CrPt2Cu (P4/mmm) was studied in r2SCAN, where its principal component of the electric field gradient at the chromium site equals 0.03 ×10²¹ V/m², its principal component of the electric field gradient at the platinum site equals 10.4 ×10²¹ V/m² and its EFG asymmetry parameter η at the Pt site equals 0.50.
Within HSE06 with a spin-orbit shift, SbI3/GeBi2Te4 bilayer is found to have a calculated energy gap of the bottom layer of 0.532 eV and a calculated energy gap of the top layer of 2.416 eV.
NbVMoFe (F-43m) was studied in r2SCAN, where its spin-wave stiffness equals 4300 meV Å² and its exchange stiffness A equals 24 pJ/m.
Within r2SCAN, Ca2Pt2Cu (C2/c) is found to have a principal component of the electric field gradient at the platinum site of -36.9 ×10²¹ V/m² and an EFG asymmetry parameter η at the Pt site of 0.77.
Sr5Ag (P4/mmm) was studied in r2SCAN, where its magnetic moment equals 0.0 μ_B/atom.
The 189Os Mössbauer resonance in osmium oxide tetrafluoride (OsOF4) (P2_1/c) was studied in r2SCAN+rVV10, where its Os quadrupole coupling constant equals 9.45 mm/s, its principal component of the electric field gradient at the osmium site equals 13.3 ×10²¹ V/m² and its EFG asymmetry parameter η at the Os site equals 0.91.
BaNiO2 (Cmcm) was studied in GW (G0W0@r2SCAN), where its calculated VBM–CBM gap equals 2.0 eV.
Within r2SCAN+rVV10, MgHgSe2 (R3m) is found to have a principal component of the electric field gradient at the mercury site of -0.84 ×10²¹ V/m² and an EFG asymmetry parameter η at the Hg site of 0.00.
Cs3NaHg2H8 (P-3m1) was studied in r2SCAN, where its magnitude of CQ(Hg) equals 198 MHz and its highest nuclear quadrupole resonance frequency of mercury equals 98.8 MHz.
orthorhombic barium plumbate was studied in HSE06 + SOC, where its undoped a-axis Seebeck coefficient at 300 K equals -74 uV/K, its undoped a-axis Seebeck coefficient at 600 K equals -64 uV/K, its undoped a-axis Seebeck coefficient at 900 K equals -60 uV/K, its Sb (undoped, 300 K) equals -639 uV/K, its Sb (undoped, 600 K) equals -213 uV/K and its Sb (undoped, 900 K) equals -128 uV/K.
Within r2SCAN+rVV10, the 197Au Mössbauer resonance in BaAuPuTe3 (Cmcm) is found to have a quadrupole splitting (QS) at the Au site of -0.72 mm/s, a principal component of the electric field gradient at the gold site of -6.20 ×10²¹ V/m² and an EFG asymmetry parameter η at the Au site of 0.78.
Within HSE06 + SOC, holes in Mg3(BO3)F3 (P63/m) (remark: The holes are so heavy that they may hop rather than move in bands, which the calculation assumes) is found to have a (S²σ/τ)_max at T = 300 K of 9.5 ×10¹⁰ W/(m K² s), a (S²σ/τ)_max at T = 600 K of 12 ×10¹⁰ W/(m K² s) and a (S²σ/τ)_max at T = 900 K of 15 ×10¹⁰ W/(m K² s).
LaCrO3 (R-3c) was studied in r2SCAN + SOC, where its MCA constant equals 0.090 MJ/m³ and its magnetocrystalline energy equals 0.033 meV per magnetic atom.
CuHg2F8 (C2/m) was studied in r2SCAN, where its principal component of the electric field gradient at the copper site equals 2.14 ×10²¹ V/m², its EFG asymmetry parameter η at the Cu site equals 0.40, its magnitude of CQ(Cu) equals 11.4 MHz, its principal component of the electric field gradient at the mercury site equals 7.91 ×10²¹ V/m² and its EFG asymmetry parameter η at the Hg site equals 0.79.
Within HSE06 + SOC, Li2CeP2 (P-3m1) (remark: The electrons are so heavy that they may hop rather than move in bands, which the calculation assumes) is found to have an intrinsic Seebeck coefficient at 900 K of 756 uV/K.
Er2Co7B3 (P6/mmm) was studied in r2SCAN, where its (ρλ)_max (worst transport axis) equals 31.5 ×10⁻¹⁶ Ω m² and its spin polarization of the current equals 24 %.